Simulation summary

[DFT-HSE06] As4Fe(010) surface (C2/m, no. 12), d_slab = 11.2 Å: valence band maximum below the vacuum level = 5.19 eV
[DFT-r2SCAN] ordered Sr0.5Ca1.5IrAuIn4 (Cm, no. 8): volume = 23.5 Å3/atom
[DFT (LDA)] AgLaMgSi2 (I-4m2, no. 119) (remark: doubtful: it includes the strain energy of another functional's geometry): formation energy from the elements = -0.47 eV/atom
[DFT-r2SCAN] ordered In0.5Ga0.5S0.5Te0.5, isolated sheet (remark: doubtful): valence band maximum below the vacuum level = 6.31 eV
[DFT (LDA)] Ni3InSnSe2 (R-3m), Te substituting for Se, 1 in 8 (remark: doubtful: it includes the strain energy of another functional's geometry): substitutional energy = 0.79 eV
[DFT-r2SCAN] N7V3Zr4 (R3m, no. 160): formation energy from the elements = -1.53 eV/atom
[DFT-HSE06] In2PtY6 (P-62m, no. 189), tantalum-for-yttrium substitution (14-fold site), 1 out of 18: DOS near E_F (about ±0.4 eV) = 0.873 states/eV per atom
[DFT-HSE06] VTaO4 (P21/c), (010) surface, 9.4 Å film: mean NN distance = 1.910 Å, distance between the top and bottom atomic planes of the slab = 9.110 Å, minimum nearest-neighbour distance = 1.837 Å